Computed values

Crystal	Space group	System	Theory	Remark	Density of states N(E) averaged over approximately E_F ± 0.2 eV [states/eV per atom]
TiAu4	I4/m	+0.8% biaxial strain in the (110) plane	mBEEF	doubtful: the average over energy may be far from the value at the Fermi level itself, and can even change the other way	0.585